DFT results

According to transition-state theory on rev-vdW-DF2//r²SCAN+rVV10, the reaction CH3* + H* → CH4(g) (recombinative desorption) at two bonded surface atoms (Ga-CH3 and P-H) on otherwise clean GaAs(110) (1.35 nm² cell) (remark: r2SCAN+rVV10 missed its lab check on barriers; a higher saddle may lie on the way) has a log10(k/s⁻¹) at 400 °C of 0.3, a log10(k/s⁻¹) at 550 °C of 2.7 and a log10(k/s⁻¹) at 700 °C of 4.3. According to transition-state theory on r²SCAN+rVV10, the reaction GaCl3(g) → GaCl2* + Cl* (dissociative adsorption; GaCl2 goes to the N rest atom and Cl to the Al adatom) at an adatom and the nearest rest atom (bare Al and bare N) on clean AlN(000-1)-2×2 with Al adatoms (1.00 nm² cell) (remark: this method missed its lab check on barriers) has a log k (base 10, s⁻¹) referenced to the adsorbed state, T = 1100 °C of 11.5, a log k (base 10, s⁻¹) referenced to the adsorbed state, T = 1350 °C of 11.9 and a log k (base 10, s⁻¹) referenced to the adsorbed state, T = 1600 °C of 12.2. According to transition-state theory on rev-vdW-DF2//r²SCAN+rVV10, the reaction SiH2Cl* + H* → SiH2* + HCl(g) (elimination from an adsorbed fragment; the group's Cl leaves with the other site's H, and its Si atom bonds to that site) at the two atoms of one dimer (Si-SiH2Cl and Si-H) on 3C-SiC(001) (2×1), H-covered apart from the site (1.52 nm² cell) (remark: not checked against measurements; a higher saddle may lie on the way; other bonds change too) has a log10(k/s⁻¹) at 1100 °C of 5.0, a log10(k/s⁻¹) at 1350 °C of 6.4 and a log10(k/s⁻¹) at 1600 °C of 7.5. At the transition-state theory on rev-vdW-DF2//r²SCAN+rVV10 level, the reaction SiH3* → SiH2* + H* (decomposition of an adsorbed fragment; the group's H moves to a surface In atom that is two bonds from its site, and its Si atom bonds to a surface As atom that is bonded to its site) at two bonded surface atoms (In-SiH3 and As-H) on otherwise clean InAs(110) (1.57 nm² cell) (remark: r2SCAN+rVV10 missed its lab check on barriers) shows a log10(k/s⁻¹) at 400 °C of 1.1, a log10(k/s⁻¹) at 550 °C of 3.1 and a log10(k/s⁻¹) at 700 °C of 4.4. According to transition-state theory on RPBE//r²SCAN+rVV10, the etch step (*O)3SiF + HCl(g) → (*O)2SiClF + *OH (HCl breaking the Si-O back bond) on α-cristobalite SiO2(101) with 4.9 NH2 per nm² (1.63 nm² cell) (remark: r2SCAN+rVV10 missed its lab check on barriers; a proton is already shared or passed in the adsorbed state; the surface is metastable, as it has a lower form) has a decadic logarithm of the barrier-crossing rate constant in s⁻¹ from the adsorbed state at 25 °C of -17.8 and a decadic logarithm of the barrier-crossing rate constant in s⁻¹ from the adsorbed state at 250 °C of -4.7. According to transition-state theory on r²SCAN+rVV10, the reaction WF6 → WF5* + F* (dissociative adsorption) on bare GaAs(110) (1.35 nm² cell) (remark: this method missed its lab check on barriers) has a log k (base 10, s⁻¹) referenced to the adsorbed state, T = 300 °C of 7.2 and a log k (base 10, s⁻¹) referenced to the adsorbed state, T = 400 °C of 8.0. According to transition-state theory on HSE06-D3(BJ)//r²SCAN+rVV10, the reaction O-H* + O-ZrBr3* → (O)2ZrBr2* + HBr (later ligand exchange; following O-H* + ZrBr4 → O-ZrBr3* + HBr; the grafted Zr is bonded to two O and one OH of the surface) on hydroxylated monoclinic ZrO2(-111), with 4.5 bridging OH per nm² (1.33 nm² cell) (remark: r2SCAN+rVV10 missed its lab check on barriers; may be largely strain; the products lie above the transition state; the saddle may be that of another motion) has a log₁₀ of the first-order rate constant for crossing the barrier from an intermediate, in s⁻¹, at 100 °C of -13.3, a log₁₀ of the first-order rate constant for crossing the barrier from an intermediate, in s⁻¹, at 200 °C of -7.7, a log₁₀ of the first-order rate constant for crossing the barrier from an intermediate, in s⁻¹, at 300 °C of -4.0 and a log₁₀ of the first-order rate constant for crossing the barrier from an intermediate, in s⁻¹, at 400 °C of -1.4. At the transition-state theory on RPBE//r²SCAN+rVV10 level, the reaction O-H* + O-SiCl3* → (O)2SiCl2* + HCl (later ligand exchange; following O-H* + SiCl4 → O-SiCl3* + HCl; the grafted Si is bonded to two O of the surface) on hydroxylated monoclinic-phase HfO2(-111) at 2.3 terminal plus 2.3 bridging OH per nm² (1.31 nm² cell) (remark: r2SCAN+rVV10 missed its lab check on barriers; other bonds change too; the forward barrier counts from a state in which a bond has already changed; the products lie above the transition state; the saddle may be that of another motion) shows a log k (k in s⁻¹) for crossing the barrier from an intermediate, 100 °C of 2.9, a log k (k in s⁻¹) for crossing the barrier from an intermediate, 200 °C of 5.2, a log k (k in s⁻¹) for crossing the barrier from an intermediate, 300 °C of 6.7 and a log k (k in s⁻¹) for crossing the barrier from an intermediate, 400 °C of 7.8. At the transition-state theory on rev-vdW-DF2//r²SCAN+rVV10 level, the reaction C2H5* + H* → C2H6(g) (recombinative desorption) at two bonded surface atoms (In-C2H5 and P-H) on otherwise clean InP(111)A (2×2) (1.80 nm² cell) (remark: r2SCAN+rVV10 missed its lab check on barriers; a higher saddle may lie on the way) shows a log10(k/s⁻¹) at 400 °C of 2.1, a log10(k/s⁻¹) at 550 °C of 4.1 and a log10(k/s⁻¹) at 700 °C of 5.5. At the transition-state theory on r²SCAN+rVV10 level, the reaction WCl5 → WCl4* + Cl* (dissociative adsorption) on bare W(110) (1.13 nm² cell) (remark: this method missed its lab check on barriers; a barrierless path may exist; a lower path may exist) shows a log k (base 10, s⁻¹) referenced to the adsorbed state, T = 100 °C of 8.3, a log k (base 10, s⁻¹) referenced to the adsorbed state, T = 200 °C of 9.2, a log k (base 10, s⁻¹) referenced to the adsorbed state, T = 300 °C of 9.8 and a log k (base 10, s⁻¹) referenced to the adsorbed state, T = 400 °C of 10.2. At the transition-state theory on r²SCAN+rVV10 level, the reaction F* + BF2* → BF3 (ligand's removal by a reducing agent's fragment; following BF3 → BF2* + F*; the grafted B is bonded to three Ta of the surface) on bare Ta(110) (1.23 nm² cell) (remark: not checked against measurements; the products lie above the transition state) shows a log10(k/s⁻¹) at 100 °C of 1.4, a log10(k/s⁻¹) at 200 °C of 3.7, a log10(k/s⁻¹) at 300 °C of 5.1 and a log10(k/s⁻¹) at 400 °C of 6.2. At the transition-state theory on RPBE//r²SCAN+rVV10 level, the reaction BCl* → B* + Cl* (decomposition of an adsorbed fragment; the group's Cl moves to a surface Ge atom that is two bonds from its site) bridging the two atoms of one dimer (Ge and Ge) on otherwise clean Si(001)-(2×1) surface whose top layer is Ge (2.36 nm² cell) (remark: r2SCAN+rVV10 missed its lab check on barriers; a state with two lone dangling bonds may have a lower, spin-polarized form; the reference surface isn't in its lowest form) shows a log10 of the barrier-crossing rate constant (k in s⁻¹) at 400 °C of 1.0, a log10 of the barrier-crossing rate constant (k in s⁻¹) at 600 °C of 3.5, a log10 of the barrier-crossing rate constant (k in s⁻¹) at 800 °C of 5.1 and a log10 of the barrier-crossing rate constant (k in s⁻¹) at 1000 °C of 6.2. At the transition-state theory on RPBE//r²SCAN+rVV10 level, the etch step (*N)2(*NH)SiH + HF(g) → (*N)2SiHF···*NH2 (HF adding across the Si-N back bond (to *NH)) on β-phase Si3N4 (0001) surface functionalized with NH2 at 6.0 groups/nm² and NH at 6.0 groups/nm² (1.50 nm² cell) (remark: r2SCAN+rVV10 missed its lab check on barriers; a higher saddle may lie on the way) shows a decadic logarithm of the barrier-crossing rate constant in s⁻¹ from the adsorbed state at 25 °C of -8.4, a decadic logarithm of the barrier-crossing rate constant in s⁻¹ from the adsorbed state at 250 °C of 0.7 and a decadic logarithm of the barrier-crossing rate constant in s⁻¹ from the adsorbed state at 600 °C of 5.5. At the transition-state theory on r²SCAN+rVV10 level, the reaction WCl5 → WCl4* + Cl* (dissociative adsorption) on bare Al(111) (1.10 nm² cell) (remark: this method missed its lab check on barriers) shows a log k (base 10, s⁻¹) referenced to the adsorbed state, T = 100 °C of 11.0, a log k (base 10, s⁻¹) referenced to the adsorbed state, T = 200 °C of 11.4, a log k (base 10, s⁻¹) referenced to the adsorbed state, T = 300 °C of 11.7 and a log k (base 10, s⁻¹) referenced to the adsorbed state, T = 400 °C of 11.9. At the transition-state theory on r²SCAN+rVV10 level, the etch step (*Si)3Si(OH) + HF(g) + HF(g) → (*Si)2SiF(OH) + *SiH + HF(g) (HF breaking the Si-Si back bond, with a second HF as the proton's relay) on OH-passivated Si(111) with one OH per outermost Si atom (1.15 nm² cell) (remark: this method missed its lab check on barriers) shows a decadic logarithm of the barrier-crossing rate constant in s⁻¹ from the adsorbed state at 25 °C of -18.3, a decadic logarithm of the barrier-crossing rate constant in s⁻¹ from the adsorbed state at 250 °C of -4.4 and a decadic logarithm of the barrier-crossing rate constant in s⁻¹ from the adsorbed state at 600 °C of 3.2. According to transition-state theory on rev-vdW-DF2//r²SCAN+rVV10, the reaction SiH3* → SiH2* + H* (further dissociation; following SiH3(NiPr2) → SiH3* + NiPr2*; the grafted Si is bonded to one O of the surface) on clean (101) facet of anatase TiO2 (1.16 nm² cell) (remark: not checked against measurements) has a log10(k/s⁻¹) at 100 °C of 0.2, a log10(k/s⁻¹) at 200 °C of 2.8, a log10(k/s⁻¹) at 300 °C of 4.4 and a log10(k/s⁻¹) at 400 °C of 5.6. At the transition-state theory on RPBE//r²SCAN+rVV10 level, the etch step *Ga + *NH2 + HF(g) + NH3(g) → *Ga-F + NH3(g) + NH3(g) (HF turning NH2 into NH3, with NH3 as the proton's relay) on GaN(0001) with a mixed termination of 75% Ga–NH2 and 25% Ga–NH3 (1.05 nm² cell) (remark: not checked against measurements; the polar slab has an unscreened field) shows a log10 of the first-order rate constant in s⁻¹ for barrier crossing from an intermediate at 25 °C of -14.9, a log10 of the first-order rate constant in s⁻¹ for barrier crossing from an intermediate at 250 °C of -2.8 and a log10 of the first-order rate constant in s⁻¹ for barrier crossing from an intermediate at 600 °C of 3.6. At the transition-state theory on rev-vdW-DF2//r²SCAN+rVV10 level, the reaction O-H* + Ti(NMe2)4 → O-Ti(NMe2)3* + HNMe2 (first ligand exchange) on hydroxylated cubic bixbyite In2O3(111) with 3.4 bridging OH groups per nm² (1.78 nm² cell) (remark: r2SCAN+rVV10 missed its lab check on barriers; a barrierless path may exist; a lower path may exist; other bonds change too) shows a log k (base 10, s⁻¹) referenced to the adsorbed state, T = 100 °C of 10.5, a log k (base 10, s⁻¹) referenced to the adsorbed state, T = 200 °C of 11.0, a log k (base 10, s⁻¹) referenced to the adsorbed state, T = 300 °C of 11.3 and a log k (base 10, s⁻¹) referenced to the adsorbed state, T = 400 °C of 11.6. At the transition-state theory on ωB97M-V//r²SCAN+rVV10 level, the ligand transfer F* + Hhfac → hfac* + HF, which hands hfac to a top Ga atom (originally bonded to 5 F) on GaF3(01-12) at its fivefold site (2.01 nm² cell) (remark: r2SCAN+rVV10 missed its lab check on barriers; a lower path may exist) shows a common logarithm of the elementary-step rate constant in s⁻¹ at 150 °C, referenced to the adsorbed state of -6.0, a common logarithm of the elementary-step rate constant in s⁻¹ at 250 °C, referenced to the adsorbed state of -2.4 and a common logarithm of the elementary-step rate constant in s⁻¹ at 350 °C, referenced to the adsorbed state of 0.1. According to transition-state theory on r²SCAN+rVV10, the reaction O-GaMe2* + O → O-GaOMe* + Me (ligand's substitution by a radical; following O-H* + GaMe3 → O-GaMe2* + CH4; the grafted Ga is bonded to one O and one OH of the surface) on hydroxyl-covered β-Ga2O3(010) surface bearing 5.8 terminal and 5.8 bridging OH groups nm⁻² (1.37 nm² cell) (remark: not checked against measurements; a lower path may exist) has a log k (base 10, s⁻¹) referenced to the adsorbed state, T = 100 °C of 7.8, a log k (base 10, s⁻¹) referenced to the adsorbed state, T = 200 °C of 8.9, a log k (base 10, s⁻¹) referenced to the adsorbed state, T = 300 °C of 9.6 and a log k (base 10, s⁻¹) referenced to the adsorbed state, T = 400 °C of 10.1. At the transition-state theory on RPBE//r²SCAN+rVV10 level, the reaction Te (adatom) + P (top layer) → Te (top layer) + P (adatom) (an adatom's exchange into the top layer) on bare GaP(110) surface (1.25 nm² cell) (remark: not checked against measurements; this method's largest rise lies between other states) shows a log10(k/s⁻¹) at 400 °C of 6.2, a log10(k/s⁻¹) at 550 °C of 7.5 and a log10(k/s⁻¹) at 700 °C of 8.3. According to transition-state theory on ωB97M-V//r²SCAN+rVV10, the reaction C2H5* + H* → C2H6(g) (recombinative desorption) at two top atoms that face each other across a trough (Ga-C2H5 and Sb-H) on otherwise bare GaSb(110) (1.58 nm² cell) (remark: r2SCAN+rVV10 missed its lab check on barriers) has a log10(k/s⁻¹) at 400 °C of 2.7, a log10(k/s⁻¹) at 550 °C of 4.5 and a log10(k/s⁻¹) at 700 °C of 5.8. According to transition-state theory on RPBE//r²SCAN+rVV10, the etch step (*Ge)2(*GeH)Ge(OH) + H2O(g) + NH3(g) → (*Ge)(*GeH)Ge(OH)2 + *GeH + NH3(g) (H2O breaking the Ge-Ge back bond, with NH3 as the proton's relay) on Ge(100)-(2×1), with one H on each dimer atom (1.28 nm² cell) (remark: r2SCAN+rVV10 missed its lab check on barriers; a barrierless path may exist) has a decadic logarithm of the barrier-crossing rate constant in s⁻¹ from the adsorbed state at 25 °C of -20.1. At the transition-state theory on r²SCAN+rVV10 level, the etch step (*C)2(*CH)CH + HF(g) + HF(g) → (*C)2(*CH)CF + HF(g) + H2(g) (HF replacing H, with a second HF as the proton's relay) on diamond(100)-(2×1) with 1 H per dimer carbon (2 per dimer) (1.01 nm² cell) (remark: this method missed its lab check on barriers; the saddle may be that of another motion) shows a decadic logarithm of the barrier-crossing rate constant in s⁻¹ from the adsorbed state at 25 °C of -36.6, a decadic logarithm of the barrier-crossing rate constant in s⁻¹ from the adsorbed state at 250 °C of -15.3 and a decadic logarithm of the barrier-crossing rate constant in s⁻¹ from the adsorbed state at 600 °C of -3.9.